gaseous ReO2, name: rhenium dioxide / PBE0-D3(BJ)//ωB97X-D3(BJ) (remark: not checked against measurements; a ground state's spin is unsure) / adiabatic ionization energy 9.30 eV
gaseous BF2Br, name: bromodifluoroborane / r2SCAN-D4//ωB97X-D3(BJ) / adiabatic ionization energy 11.37 eV
gaseous PdOBr, name: bromooxopalladium / ωB97M-V//ωB97X-D3(BJ) (remark: not checked against measurements; a ground state's spin is unsure; spin-contaminated) / adiabatic ionization energy 9.87 eV
gaseous OPh, name: phenoxyl radical / B2GP-PLYP-D3(BJ)//ωB97X-D3(BJ) (remark: spin-contaminated) / adiabatic ionization energy 8.39 eV / adiabatic EA 2.40 eV
gaseous SiF, name: fluorosilylidyne radical / B2GP-PLYP-D3(BJ)//ωB97X-D3(BJ) / adiabatic ionization energy 7.34 eV / adiabatic EA 0.77 eV
gaseous CH3Si(CH2)CH3 / ωB97M-V//ωB97X-D3(BJ) (remark: not checked against measurements) / adiabatic ionization energy 7.63 eV
gaseous HfCl3(CO), name: carbonyltrichlorohafnium / ωB97M-V//ωB97X-D3(BJ) (remark: not checked against measurements) / adiabatic ionization energy 7.13 eV
gaseous Ta(NH2), name: amidotantalum / PBE0-D3(BJ)//ωB97X-D3(BJ) (remark: not checked against measurements; a ground state's spin is unsure) / adiabatic ionization energy 6.76 eV